Q: What does PBEsol give for tetragonal Lu3O4Br in #123?
A: The ΔH_f is -3.2 eV per atom.

Task: estimate the rVV10 result for C4H8N3O4P in P1.
Answer: ΔH_f -0.7 eV per atom

Q: What does MACE-MPA-0 (machine-learned potential) give for hexagonal Cu3BiO4 in #194 (remark: doubtful: it includes the strain energy of another functional's geometry)?
A: The ΔH_f is -0.7 eV per atom.

Task: estimate the HSE06 result for triclinic Mg3Zr2TaZn3Sn3 in #2 (P-1 ordering, 44% unlike pairs) (remark: doubtful: it includes the strain energy of another functional's geometry).
Answer: ΔH_f -0.2 eV per atom

Q: What does r2SCAN give for orthorhombic Ti2NbHfSi4 in #47?
A: The ΔH_f is -0.4 eV per atom.

Q: What does LDA give for LiCd2GaSe4 in I-4?
A: The ΔH_f is -0.7 eV per atom.

Q: What does OFR2 give for rhombohedral Sc2SbAs in #166?
A: The ΔH_f is -1.3 eV per atom.

Q: What does PBEsol give for hexagonal CrB in #194?
A: The ΔH_f is 0.1 eV per atom.
Experiment gives CrB (Cmcm) a formation enthalpy of -75.3 kJ/mol (298.15 K).

Q: What does PBEsol give for monoclinic CdSr4O5 in #12?
A: The ΔH_f is -2.5 eV per atom.

Task: estimate the AM05 result for tetragonal Ag2CuIn2 in #107.
Answer: ΔH_f 0.1 eV per atom

Task: estimate the HSE06 result for tetragonal InAl4N2As3 in #119.
Answer: ΔH_f -0.5 eV per atom

Task: estimate the rMS-RPBEl result for tetragonal Sc5SiS4 in #87 (remark: doubtful: it includes the strain energy of another functional's geometry).
Answer: ΔH_f -1.6 eV per atom

Q: What does PET-OMat-S (machine-learned potential) give for orthorhombic NbPd6Cu in #65 (ordered Cmmm structure)?
A: The ΔH_f is -0.3 eV per atom.

Q: What does PBEsol give for Ti6AlSn in Pmm2?
A: The ΔH_f is -0.3 eV per atom.

Q: What does PET-OMat-S (machine-learned potential) give for orthorhombic InTe3 in #63 (remark: doubtful: it includes the strain energy of another functional's geometry)?
A: The ΔH_f is 0.0 eV per atom.

Task: estimate the r2SCAN result for orthorhombic CuHg2AlTe4 in #31.
Answer: ΔH_f -0.3 eV per atom

Task: estimate the LAK result for PdNi3GeSi3 in R3 (remark: doubtful: it includes the strain energy of another functional's geometry).
Answer: ΔH_f -0.1 eV per atom

Task: estimate the r2SCAN+rVV10 result for trigonal Nb4TiSe8Te2 in #156.
Answer: ΔH_f -0.9 eV per atom

Task: estimate the PBEsol result for tetragonal TiAu4 in #87.
Answer: ΔH_f -0.3 eV per atom

Task: estimate the PBEsol result for HoBi2O4I in P4/mmm.
Answer: ΔH_f -2.0 eV per atom

Task: estimate the LDA result for cubic HfVF6 in #225 (remark: doubtful: it includes the strain energy of another functional's geometry).
Answer: ΔH_f -3.4 eV per atom

Q: What does RPA@r2SCAN give for GaSCl in R3m?
A: The ΔH_f is -1.1 eV per atom.

Task: estimate the HSE06 result for Sn2GeSiP4 in I-4 (remark: doubtful: it includes the strain energy of another functional's geometry).
Answer: ΔH_f 0.1 eV per atom

Q: What does HSE06 give for Lu4Sn3PbO14 in R-3m?
A: The ΔH_f is -2.5 eV per atom.